Computed values

Calculations on the (10-14) surface of Ba2NH (space group R-3m) (ending in Ba over NH, from the bulk band edges) with DFT-r2SCAN yield an electron affinity χ of 0.99 eV.
With r2SCAN+U, we obtain for a configurationally random alloy of MoxSn1−xO2 (x = 0.75) (space group No. 136) an average sphere-integrated spin moment magnitude per Mo atom of 1.19 μB.
Calculations on a (100) slab of tetragonal AlO6Ta2 (space group No. 136) (O termination above 2 O, from the bulk band edges) with DFT-r2SCAN yield a valence band maximum below the vacuum level of 4.72 eV.
With r2SCAN with HSE06 band edges, we obtain for N at the S position in tetragonal BCu2GaS4 (space group No. 82) (at the chemical potential limit most favorable to the defect) (remark: further charges may be stable) a defect formation energy with E_F halfway between the VBM and CBM of 2.43 eV.
Calculations on a neutral vacant Au site in cubic AuCa4Mg (space group No. 216) (Au-rich conditions) with DFT-r2SCAN yield a ΔE_f of 2.10 eV.
Calculations on a (010) slab of orthorhombic HfNTi2 (space group No. 65) (Ti termination above HfN) with DFT-r2SCAN yield an isotropic surface stress f (tensile positive) of 1.0 N/m.
Calculations on a (101) slab of orthorhombic CoCrSi (space group No. 62) (CrSi termination above Cr, from the bulk band edges) with DFT-r2SCAN yield an electron affinity χ of 4.06 eV.
With DFT-HSE06, we obtain for a pair made of N at the O position and Na at the Zn position in wurtzite OZn (space group No. 186) (remark: at or just beyond a band edge in HSE06) a charge-state transition level (1-/2-) referenced to the VBM of 2.83 eV and a charge-state transition level (1-/2-) under the CBM of -0.30 eV.